Task: estimate the r2SCAN on HSE06 geometries result for Feᵢ–Zn_Si in Si (silicon) (charge 0, spin 2, about Cs symmetry, nucleus: Si with 3 Si at 2.34 to 2.35 Å, 1 Zn at 2.43 Å and 1 Fe at 2.74 Å, 2.74 Å from the atom with the most spin) (remark: the isotropic part lacks core polarization).
Answer: Si-29 contact hyperfine constant -16.4 MHz and ²⁹Si anisotropic HFCC A_aniso (A∥ = A_iso + 2A_aniso) -1.93 MHz

Task: estimate the DFT-HSE06 result for the Sb_N defect in beta-silicon nitride (space group P6₃/m) (charge +1, spin 1/2, on the N site with 3 Si at a mean 1.74 Å, about Cs symmetry, nucleus: Si with 4 N at 1.72 to 1.74 Å, 4.17 Å from the atom with the most spin, mean of 2 alike) (remark: this charge is never the stable one; the isotropic part lacks core polarization).
Answer: Si-29 contact hyperfine constant -9.48 MHz and ²⁹Si anisotropic HFCC A_aniso (A∥ = A_iso + 2A_aniso) -0.99 MHz

Q: What does DFT-HSE06 give for V_C–Al_Si in 4H-silicon carbide (4H polytype, charge 0, spin 1/2, on the hexagonal site of C and the quasi-cubic site of Si, about Cs symmetry, nucleus: Si with 3 C at 1.87 to 1.88 Å, with the most spin) (remark: the isotropic part lacks core polarization)?
A: The Si-29 contact hyperfine constant is -345 MHz and the ²⁹Si anisotropic HFCC A_aniso (A∥ = A_iso + 2A_aniso) is -49.1 MHz.

Q: What does PBEsol on HSE06 geometries give for the Sb_Si defect in quartz (silicon dioxide) (space group P3₂21) (charge 0, spin 1/2, about C1 symmetry, nucleus: Si with 4 O at 1.60 to 1.63 Å, 3.08 Å from the atom with the most spin) (remark: the isotropic part lacks core polarization)?
A: The Si-29 contact hyperfine constant is 8.06 MHz and the ²⁹Si anisotropic HFCC A_aniso (A∥ = A_iso + 2A_aniso) is -0.66 MHz.